DFT results

| Crystal | Symmetry | System | Theory | Remark | Result |
|---|---|---|---|---|---|
| amorphous SiO2 surface with Si-CH3 species at an areal density of 4.1 nm⁻² | - | C atom (in a molecule with no bond to the surface; bonded to 3 H and S) of intact adsorbed MeSO3H, coverage 0.69 per nm² | PBEsol ΔSCF on r2SCAN+rVV10 geometries | its lab check passed, but had no case like this; one small patch, and a learned potential made the glass | core-level C 1s binding energy (from the vacuum level of the adsorbate-free surface, calibrated to one measured line) 290.09 eV |
| metathesis reaction SiH2Cl2 + AlH3 → SiH3Cl + AlH2Cl in the gas phase | - | - | ωB97X-D3(BJ) | - | Si-H distance (new bond in the first product) 1.48 Å; Si-H Mayer bond order (new bond in the first product) 0.95; Hirshfeld charge on the Si in the first product 0.34 e; Al-Cl distance (new bond in the second product) 2.10 Å; Al-Cl Mayer bond order (new bond in the second product) 1.18; Hirshfeld charge on the Al in the second product 0.52 e |
| interstitial F in amorphous In-Zn oxide (In:Zn = 2:1) | - | charge -1, as a fluoride ion, with F bonded to Zn at 1.99 Å, Zn at 2.17 Å, In at 2.55 Å | r2SCAN meta-GGA | a learned potential made the glass | highest harmonic wavenumber of the defect's atoms, with the host held 368 cm-1; Bader charge of that F -0.81 e |
| gas-phase dissociation CoH(chd) → Co(chd) + H | - | chd: 1,3-cyclohexadiene | ωB97M-V//ωB97X-D3(BJ) | not checked against measurements; a ground state's spin is unsure | bond dissociation energy at 0 K 3.26 eV |
| GaCl3 adsorbate on a clean TiO2(101) substrate (anatase phase) | - | coverage 0.86 per nm², intact | r2SCAN+rVV10 | - | net Bader charge on the adsorbate -0.03 e; vacuum level shift on adsorption 0.65 eV |
| amorphous phase of In-Ga-Zn-O with 5:1:6 cation stoichiometry | - | O atom (bonded to 1 In and 3 Zn; 2.94 Å from the defect) at an O vacancy holding one H (charge -1; as H on metal; the missing O was bonded to 2 In and 2 Zn; nearest metals Zn at 1.8 Å, In at 2.0 Å, Zn at 2.3 Å, In at 2.7 Å and In at 3.7 Å) | r2SCAN meta-GGA | not checked against measurements; a learned potential made the glass; it may ionize in a larger cell; metals trap two of the electrons, and in HSE06 such forms are almost never as stable as charge +1; without the cell's charged background, about 0.2 eV higher per unit of positive charge; with the core hole its sign may differ | initial-state O 1s binding-energy shift (relative to its element's mean in the defect-free film) -0.34 eV; initial-state O 1s binding-energy shift (relative to the same atom without the defect) -0.47 eV |
| complex of added fluorine and a trivalent silicon center (back-bonded to three C) near the interface in Al2O3-covered 4H-SiC(0001) | - | 0.9 Å into the 4H-SiC from interface 1, the Si face, (0001), of 4H-SiC against Al2O3 | HSE06 hybrid DFT | one site in one model; the site was built around H, so may be tight; a lower structure may be missing; not checked against measurements | binding energy (positive if bound) relative to interstitial F 4.8 Å into the 4H-SiC (Fermi level at the VBM of 4H-SiC) 4.95 eV |
| disordered RuO2 adlayer on Ru(0001) with surface OH coverage of 3.8 per nm² (model of native RuOx on Ru) | - | reaction O-H* + Hf(NMe2)4 → O-Hf(NMe2)3* + HNMe2 (Hf(NMe2)4 = tetrakis(dimethylamido)hafnium) at a full inhibitor layer of (dimethylamino)trimethylsilane (bound by SiMe3(NMe2) + H* → SiC3H9* + C2H7N; 2.5 per nm²), less one molecule per cell,, 1.57 nm² cell, gas at 10 Pa | transition-state theory on r2SCAN+rVV10 | not checked against measurements; from a constrained structure, not a true saddle; one patch of a glass that a learned potential made; the top may be a constrained point on the way into the layer; with estimated vibrations | log10 of the net rate per site in s⁻¹, ignoring competing reactions (150 °C) -1.3; log10 of the net rate per site in s⁻¹, ignoring competing reactions (250 °C) -1.7; log10 of the net rate per site in s⁻¹, ignoring competing reactions (350 °C) -1.9 |
| NH2/NH-terminated amorphous Si3N4 (4.3 NH2/nm², 4.3 NH/nm²) | - | reaction [C4H7O2]* + Mo(CO)6 → [C4H7O2]Mo(CO)5* + CO at a full inhibitor layer of butanoic acid (bound by nPrCOOH + NH2* → C4H7O2* + NH3; 4.3 per nm²), 1.16 nm² cell | rev-vdW-DF2//r2SCAN+rVV10 | not checked against measurements; its edge-sharing tetrahedra may be unusually reactive; one patch of a glass that a learned potential made; the slab has a lower form | transition-state energy (relative to the separated reactants) 1.04 eV; activation barrier (from the adsorbed state) 1.44 eV; reaction energy (from the separated reactants to the adsorbed products) 0.55 eV; reaction energy (from the separated reactants to the separated products) 0.56 eV |
| Mg in place of Al at the 180° domain wall on (10-10) in wurtzite AlN | - | the zigzag inversion boundary IDB*, at +2% biaxial strain across the polar axis, charge -1, one defect per 93 Å² of wall | r2SCAN on r2SCAN+rVV10 geometries | not checked against measurements; uncorrected for its images' field, which can attract the wall | binding energy to the wall (positive if they attract) 0.108 eV; size of its energy difference between the two domains 0.000 eV |
| ZrTi2Ni9 | R-3m | r2SCAN structure | r2SCAN with spin–orbit coupling | - | mean Fermi velocity 3.76 ×10⁵ m/s |
| gaseous GeH3(OiPr) | - | name: isopropoxygermane | ωB97M-V//ωB97X-D3(BJ) | not checked against measurements; the ion is at best metastable | adiabatic electron affinity -0.63 eV; anion vertical detachment energy 1.24 eV |